Computed values

Calculations on the (10-11) face of PbSnO3 (space group R-3) with r2SCAN+rVV10 yield a surface energy per unit area of 0.44 J/m2.

With r2SCANh, we obtain for Bi2Te2O5(TeO3)2 (space group P21/c) a high-frequency dielectric constant ε_∞ of 4.72, a lowest optical phonon frequency at Γ of 22 cm⁻¹ and a highest zone-centre phonon wavenumber with the longitudinal-optical (LO) correction of 794 cm⁻¹.

With DFT (r2SCAN), we obtain for Zn3BeS4 (space group R3m) a high-frequency dielectric constant ε_∞ of 5.30, a lowest optical phonon frequency at Γ of 61 cm⁻¹, a highest zone-centre phonon wavenumber with the longitudinal-optical (LO) correction of 621 cm⁻¹ and a mean wavenumber of the polar vibrational modes of 273 cm⁻¹.

Calculations on the (11-20) face of Nb5W3 (space group R-3m) with DFT (r2SCAN) yield a work function φ of 4.59 eV.

Calculations on Sb4Te2S (space group R-3m) with r2SCAN+D4, with independent particles yield a thin-film extinction coefficient (k) at λ = 193 nm of 1.50 and a film RI at 193 nm of 0.87.

With r2SCAN+rVV10, we obtain for the (100) face of Cu2MgSiSe2S2 (space group C2) (remark: may be polar) a surface energy per unit area of 1.18 J/m2.

With r2SCAN+rVV10, we obtain for Al2GeTe (space group I-42d) a frequency increase Δω of the highest Raman mode on a linear contraction of 1% of 13.2 cm⁻¹.

With G0W0 with spin-orbit coupling, we obtain for Ga2AlAsTe3 (space group Cm) a theoretical band-gap energy of 1.01 eV.

Calculations on Sc2(SO4)2(SeO4) (space group Pc) with r2SCAN+rVV10 yield a V/N of 13.8 Å³/atom.

With DFT (r2SCAN), we obtain for ZrAs (space group Fm-3m) a line resistivity at 8 nm linewidth and 300 K (square cross-section, r2SCAN with any spin-orbit coupling correction) of 48.1 μΩ cm, a Drude relaxation time at 300 K (r2SCAN, with any spin-orbit correction) of 3.2 fs, a phonon contribution to the resistivity at 77 K from Ziman's formula with the r2SCAN functional and any spin-orbit coupling (SOC) correction of 8.13 μΩ cm, a r2SCAN plasma energy including any spin-orbit correction of 6.12 eV, a d ln ρ_e-ph/dT at T = 300 K (r2SCAN, SOC-corrected where applicable) of 0.348 % per K and a resistivity along the most resistive direction divided by that along the least resistive (r²SCAN, any spin-orbit correction included) of 1.00.

With AMSET without the carriers' screening of phonons (r2SCAN's bands fitted to HSE06's, with spin-orbit coupling), we obtain for ordered MgSe0.5S0.5 (space group P-4m2) a polar optical phonon (POP) fraction of intrinsic electron scattering at 900 K of 97 %, an AMSET n-type PF_best/PF_worst at 900 K and the optimal doping for the best axis of 1.2, an AMSET power factor at 900 K and optimal electron doping along the most favourable axis of 4.5 μW/(cm K²), an AMSET n-type conductivity at 900 K for n = 10¹⁹ cm⁻³ of 34 S/cm and a μ_e (n = 10¹⁹ cm⁻³, 900 K, AMSET) of 21 cm2/V·s.

With r2SCAN+rVV10, we obtain for α-BaAl2Ge2 a mass density of 4.69 g/cm3, a signed distance to the hull of all other phases (positive above) of -120 meV atom⁻¹, a cohesion energy of 4.07 eV per atom and a density of states at the Fermi level of 0.06 per eV per atom.

Calculations on AsSeS (space group C2/m) with hybrid DFT (HSE06) yield a theoretical direct band gap of 1.06 eV.

With r2SCAN+D4, we obtain for smirnite (Bi2O2(TeO3)) a formation enthalpy of -1.32 eV per atom.

Calculations on stannite Ag2CdGeSe4 (space group I-42m) with Boltzmann equation in the hybrid HSE06 yield a HSE06 BTE fraction of phonon thermal conductivity arising from intermode tunneling at 300 K of 13.47 %, a ratio of maximum to minimum directional lattice thermal conductivity at 300 K from the Boltzmann transport equation with HSE06 of 1.10, a lowest directional lattice thermal conductivity at 300 K from the Boltzmann transport equation with HSE06 of 0.86 W m⁻¹ K⁻¹, a mode-averaged relative phonon linewidth ⟨Γ/ω⟩ (HSE06 + BTE, 300 K) of 6.07 % and an average lattice thermal conductivity at 300 K (HSE06) of 0.90 W m⁻¹ K⁻¹.

With r2SCAN+rVV10, we obtain for the (001) surface of ZnHPO4·H2O (space group P1) a surface energy per unit area of 0.41 J/m2.

With r2SCANh, we obtain for Ba2MnTiO5 (space group Ima2) a largest atom-resolved magnetic moment of 3.62 μ_B, a magnetization of 0.00 T and a ferromagnetic stabilization energy relative to the lowest competing magnetic order of -147 meV per magnetic atom.

Calculations on La4Sb2Te (space group I4/mmm) with revTPSS yield a net spin moment of 0.00 Bohr magnetons per atom.

With r2SCAN+D4, we obtain for Sb8Se3 (space group R-3m) a V/N of 29.4 Å³/atom.

Calculations on the (10-10) face of ScHfN2 (space group P63/mmc) with DFT (r2SCAN) yield a surface energy per unit area of 1.80 J/m2.

With r2SCAN, of the electrons alone, at long wavelengths, we obtain for SrCaGa4O8 (space group Imm2) a birefringence of 0.053 and a real part of the refractive index of 1.812.

Calculations on BeSnP2 (space group I-42d) with DFT (r2SCAN) yield a Debye-averaged speed of sound of 4.10 km s⁻¹, a longitudinal sound velocity along the fastest direction of 6.54 km s⁻¹, a lowest elastic wave velocity along any direction of 3.17 km s⁻¹, a polycrystalline acoustic impedance of 24.6 MRayl and a minimum lattice thermal conductivity at 300 K (Cahill model) of 0.91 W m⁻¹ K⁻¹.

With a calculation of effective masses (r2SCAN on HSE06+D3's structure, without spin-orbit coupling), we obtain for Ga2Te5 (space group C2/m) a vertical energy spacing from the valence band edge to the next band below of 0.45 eV.

With DFT (r2SCAN), we obtain for the (100) face of Y4C5 (space group Pbam) a surface energy per unit area of 1.39 J/m2.

Calculations on Cu2Ge3O8 (space group C2/m) with r2SCAN+U yield a mass density of 5.87 g/cm3 and a signed distance to the hull of all other phases (positive above) of 61 meV atom⁻¹.

With DFT (r2SCAN), we obtain for Zr3InC (space group Pm-3m) a formation enthalpy of -0.65 eV per atom.

Calculations on Pd2GaTe (space group P21/c) with DFT (r2SCAN) yield a V/N of 19.0 Å³/atom.

With hybrid DFT (HSE06), we obtain for La2Sn2O7 (space group Fd-3m) a theoretical direct band gap of 4.40 eV and a theoretical band gap with SOC of 4.39 eV. Experimentally, it has an optical gap of 3.93 eV (cubic, hydrothermal powder, 13 nm crystallites, from absorption edge, UV-vis diffuse reflectance) and a band gap of 4.5 eV (pyrochlore).

With DFT (r2SCAN), we obtain for Ca11Cu4In9 (space group Cmmm) a V/N of 25.5 Å³/atom.

Calculations on Ca2CdSe3 (space group Cc) with G0W0@r2SCAN (with r2SCAN's spin-orbit coupling added) yield a theoretical smallest direct gap from G0W0 with spin-orbit coupling of 3.76 eV and a lowest direct bandgap relative to the fundamental bandgap (one-shot GW with spin-orbit interaction) of 0.00 eV.

With Meep, on r2SCAN, we obtain for Ti3SiC2 MAX phase a wire grid polarizer contrast ratio at 365 nm of 30.8 dB and a wire-grid transmittance T at λ = 365 nm of 65 %.

Calculations on the (10-14) face of KYTe2 (space group R-3m) with r2SCAN+rVV10 yield an IP of 4.80 eV.